DFT results

## Si2GeSn [Fmm2], +1% uniaxial strain along [001]
r²SCAN results
computed band gap: 0.00 eV

## Ge4OS7 [P1]
HSE06 results
computed band gap: 3.07 eV

## kesterite-type CZTS, +3% axial strain along [001] at fixed cross-section
evGW0@r2SCAN results
computed band gap: 0.93 eV

## magnesium lead selenide (Mg2PbSe3) [C2/m]
PBE0+SOC results
computed band gap: 1.81 eV

## indium bismuth oxide (InBiO4) [Cmmm]
HSE06 results
computed band gap: 0.67 eV

## ZrCuIn intermetallic [P6_3mc]
HSEsol results
computed band gap: 0.00 eV

## Pb4SnS3Se2 [Imm2], -3% biaxial strain in the (100) plane, other dimensions held
PBEsol results
computed band gap: 0.00 eV

## lanthanum scandium gallium nitride (LaSc2Ga2N5) [R-3m], lattice parameters set to YSc2Ga2N5 values
DD-r2SCANH results
computed band gap: 1.09 eV

## AlCu2InSSe3 [P1]
HSE06 results
computed band gap: 1.63 eV

## magnesium zinc sulfide (Mg2ZnS3) [Cc]
r2SCAN+D3(BJ) results
computed band gap: 3.67 eV

## CsCdAs [P4/nmm]
HSE06 results
computed band gap: 0.86 eV

## hafnium platinum sulfide (HfPt3S8) [P-3m1], (0001) plane strained biaxially by +3%, remaining dimensions unchanged
HSE06+D3(BJ) results
computed band gap: 0.75 eV